- HfZrO₄ (hafnium zirconate) in #7, germanium on the hafnium site, N↑ − N↓ equivalent to 1 μB at q = -1 and 0 μB at q = -2: r²SCAN (remark: one charge is never the lowest (negative U); the host also self-traps holes; such values missed their lab check) PL FWHM (0 K, hole capture, initial charge -2) 0.55 eV
- Pb-alloyed SrTiO₃ perovskite with 1 Pb on the Sr sublattice per 8 formula units, stress-free, space group R3, pseudocubic axes a ≤ b ≤ c, single domain at 0 K and fixed strain: GGA-PBEsol (remark: the same calculation in r2SCAN+rVV10 missed its lab check; a very soft mode makes the permittivity uncertain along one axis; the cell is polar, so this may be a frozen ferroelectric's response; omits the quantum motion that keeps real SrTiO3 non-polar) average static dielectric constant 177, static dielectric constant along a 177, static dielectric constant along b 177, static k value in the c direction 177
- N₂H₄ adsorbate on Ir(100): r2SCAN+rVV10//rev-vdW-DF2 (remark: the same calculation in rev-vdW-DF2 missed its lab check) ΔE_ads (negative for stable adsorption) -2.23 eV, formation energy (reference species: NH₃(g), H₂(g)) -0.18 eV
- gaseous PtCpI3: ωB97X-D3(BJ) dipole moment 7.40 D
- reaction Ni(CO)4* → Ni(CO)3* + CO* on Ni-terminated δ-Ni2Si(100) (axes b < a < c) precovered with 2.9 N(CH3)2 per nm², 1.05 nm² surface supercell: harmonic transition-state theory on optB88-vdW//rev-vdW-DF2 (remark: the same calculation in rev-vdW-DF2 missed its lab check on clean surfaces' barriers; the layer rearranges into a higher form than its reference, and a lower one may exist; the saddle is mainly another motion than the bond's breaking; may be too fast, as any rise to the separated fragments isn't counted) log10 of the reactive uptake coefficient at 300 °C, excluding site blocking by the layer 0.0
- amorphous InGaZnO_x (In/Ga/Zn molar ratio 3/1/2), O atom (bonded to 2 In and 1 Ga; 1.66 Å from the defect) at interstitial H (charge -1; as a hydroxyl; nearest metals Ga at 2.3 Å, Zn at 2.6 Å, In at 2.7 Å, Ga at 2.8 Å and In at 2.8 Å): r²SCAN (remark: such values missed their lab check; a learned potential made the glass; it may ionize in a larger cell; metals trap two of the electrons, and in HSE06 such forms are almost never as stable as charge +1) ¹⁷O quadrupolar coupling constant C_Q 3.55 MHz, ηQ 0.18
- reaction AlH(N(CH3)2)2* → AlH(N(CH3)2)* + N(CH3)2* on Al/Cu-terminated θ-CuAl2(101): rev-vdW-DF2 (remark: this method puts whole depositions too far uphill) surface reaction energy ΔE, each adsorbate in its own cell 0.11 eV
- Sb replacing Si at the coincidence heterointerface of CoSi(001) in the B20 structure and the N-terminated (111) face of TiN, Si-site substitutional solute 1.8 Å off the interface plane, 1 solute per 1.15 nm², 6:15 surface-cell ratio, 0° in-plane rotation, TiN under 1.5% and -2.4% strain: r²SCAN (remark: not checked against measurements; an idealized interface, with no sites tried inside the TiN; r2SCAN probably overstates its magnetism; may not be fully relaxed; the host has moments that may be an artifact; the interface was relaxed in a higher electronic state) segregation energy relative to a substitutional site in bulk CoSi (negative = favorable segregation) -0.88 eV
- the reaction Si2Cl6* → 2 SiCl3* on Ni/Si-terminated NiSi(111) precovered with 1.9 (EtCp) per nm², 1.54 nm² cell: harmonic transition-state theory on RPBE//rev-vdW-DF2 (remark: a lower path, on which other bonds change too, may exist; no saddle, and the path may rise further; may be too fast, as any rise to the separated fragments isn't counted) log10 of the reactive uptake coefficient at 300 °C, excluding site blocking by the layer -24.8
- clean Pt(111), Xe atom (bonded to Pt of the surface) of reacted XeF2 (split into Xe (on Pt) and 2 × F (on Pt)), areal coverage of 0.94 per square nanometer: PBEsol ΔSCF on r2SCAN+rVV10 geometries (remark: its lab check passed, but had no case like this; other products may be lower) Xe 3d5/2 binding energy (referenced to the Fermi level, calibrated to one measured line) 668.69 eV
- amorphous InGaZnO_x (In/Ga/Zn molar ratio 1/2/1), O atom (neighbours Ga at 1.80 Å (which has 4 O), Ga at 1.83 Å (4 O), Zn at 1.94 Å (4 O)), pristine, quenched model 5, 1 eV broadening, energies calibrated against the measured ZnO peak: r2SCAN with half a core hole (remark: not checked against measurements; a learned potential made the glass) peak absorption cross section at the oxygen K edge (1st peak out of 3) 1.16 Mb, absolute height of the 2nd of 3 peaks in the oxygen K-edge absorption spectrum 1.13 Mb, peak absorption cross section σ_peak at the oxygen K edge (3rd peak out of 3) 0.74 Mb
- Si(110), with one H on each top Si atom, etch step (*Si)(*SiH)Si(OH)2 + H2O(g) → (*SiH)Si(OH)3 + *SiH (H2O breaking the Si-Si back bond; once the site has reacted with 1 H2O), 1.25 nm² cell: r2SCAN+rVV10 (remark: its k-points omit Γ, so the gap may be too wide) energy of the highest occupied state of the initial slab, referenced to vacuum -5.18 eV, lowest unoccupied orbital energy of the initial slab on the absolute vacuum scale -3.14 eV
- sapphire (aluminum(III) oxide), vacancy–germanium complex (V_O–Ge_Al), N↑ − N↓ equivalent to 1 μB at q = 0 and 0 μB at q = -1: HISS + one-dimensional multiphonon theory with HSE06 coupling (remark: depends on where the coupling is taken; such values missed their lab check badly, and real capture can be far faster) direct multiphonon electron capture cross-section at 300 K, charge state 0 1.7e-17 cm²
- nitrogen-containing SiO₂ on the ±(0001) surfaces of 4H-SiC, O atom (bonded to 2 Si at 1.58 to 1.69 Å with an angle of 145°; 2.3 Å from the defect's centre; 0.9 Å into the amorphous SiO2 from the interface at the C face (000-1) of 4H-SiC) at interstitial H (charge -1; 0.2 Å into the amorphous SiO2 from the interface at the C face (000-1) of 4H-SiC) in a stack: PBEsol ΔSCF on HSE06 geometries (remark: atoms' shifts narrowly missed their lab check; one small model of the interface; atoms move off their sites) O 1s XPS peak shift toward higher binding energy from the average position inside the amorphous SiO₂ before the defect is introduced -1.75 eV, O 1s initial-state shift with respect to the average binding energy in the interior of the amorphous SiO₂ without the defect -1.18 eV, screening contribution to the O 1s binding-energy shift with respect to the average inside the a-SiO₂ without the defect -0.57 eV
- diamond (carbon), cadmium substitutional, charge -1, spin 1/2, about C3v symmetry, nucleus: Cd with 12 C at 1.90 to 2.60 Å, part of the defect, 1.94 Å from the atom with the most spin: PBEsol on HSE06 geometries (remark: a mean over unlike nuclei or directions; the isotropic part lacks core polarization) ¹¹¹Cd isotropic hyperfine coupling constant 108 MHz, anisotropic ¹¹¹Cd hyperfine coupling constant b (A∥ = a + 2b) -115 MHz
- Ta2C in P-3m1, dissolved Be, rich limits set by the pure elements or spontaneous vacancies, ignoring other compounds: RPBE on r2SCAN geometries (remark: not checked against measurements) equilibrium activation energy for diffusion by the interstitial mechanism, relative to its most stable site (Ta-rich limit) 3.60 eV, equilibrium activation energy for diffusion by the interstitial mechanism, relative to its most stable site (C-rich limit) 3.22 eV
- ZrSi2 in Cmcm, antisite disorder, long-range order parameter 0.76, where 1 is ordered and 0 random: GGA-PBEsol (remark: the lattice partly rebuilt itself on relaxing) root mean square deviation (RMSD) of atomic positions from the lattice sites 0.47 Å, ε₁,max over all cells, relative to the perfect crystal at equal volume, ±2 points 1.8 %
- one Au adatom at the triangular-microfaceted B step of the Ti(0001) surface: transition-state theory on PBEsol (remark: the same calculation in r2SCAN+rVV10 missed its lab check on barriers; the prefactor is assumed, and may be tenfold off) push-out rate per path for descending the step at 25 °C 5.5e+07 s⁻¹, push-out rate per path for descending the step at 100 °C 4.3e+08 s⁻¹, push-out rate per path for descending the step at 250 °C 4.5e+09 s⁻¹, push-out rate per path for descending the step at 400 °C 1.6e+10 s⁻¹
- cubic Ta (elemental tantalum) in #229, interstitial boron, p(B₂H₆) = p(H₂) = 1 bar, assuming no compound formation: PBEsol on rescaled r2SCAN geometries (remark: the same calculation in r2SCAN missed its lab check on heats of solution; beyond the dilute limit, so only a formal value) log10 of the boron solubility (atoms per host atom) at 100 °C 4.3, log10 of the boron solubility (atoms per host atom) at 400 °C 4.8, log10 of the boron solubility (atoms per host atom) at 800 °C 5.2
- gas-phase protonolysis Al(CH₃CH(CH₃)O)(CH₃)I + HI → Al(CH₃CH(CH₃)O)I2 + CH₄: r2SCAN-D4//ωB97X-D3(BJ) enthalpy of reaction at 298 K -134.2 kJ mol⁻¹
- amorphous GeSe₂ network, one H2 molecule, most stable location in one simulation box, center-to-nearest-atom distance in undisturbed glass: 3.56 Å, shortest contact: H···Se 3.33 Å: r2SCAN on r2SCAN+rVV10 geometries (remark: not checked against measurements; a learned potential made the glass) E_sol (vs. free gas, < 0 if bound) -0.04 eV
- interstitial hydrogen near the interface between Al₂O₃ and Ge(001), 1.8 Å into the amorphous Al2O3 from interface 1, the upper (001) face of Ge against Al2O3, bonded to 1 O at charge +1, bonded to 1 O at charge -1: r²SCAN (remark: one site in one model; shallow levels aren't counted) q for all EF within the Ge band gap 1 e
- Rh(CH2CHCH2)3 adsorbed on Rh(111): rev-vdW-DF2 adsorption-induced change in zero-point energy -0.15 eV, net charge of the adsorbed species by Bader analysis 0.12 e, change in work function due to adsorption of one adsorbate per 1.57 nm² -1.12 eV
- solid Bi(C3HF6O)3(py)2 (C3HF6O has SMILES [O-]C(C(F)(F)F)C(F)(F)F), molecular crystal, space group P32, 3 formula units per primitive cell: r2SCAN-D4//rev-vdW-DF2 (remark: the same calculation in rev-vdW-DF2 missed its lab check on differences between like compounds; melting and decomposition are ignored; this method overstates metal-organics' vapor pressures, on average over tenfold; a very soft mode may overstate the entropy and pressure) decimal logarithm of the saturated vapour pressure in Pa at 25 °C -5.7, decimal logarithm of the saturated vapour pressure in Pa at 125 °C 0.9, decimal logarithm of the saturated vapour pressure in Pa at 175 °C 3.0, decimal logarithm of the saturated vapour pressure in Pa at 225 °C 4.7, subl. temp. (VP = 1 mmHg) 426 K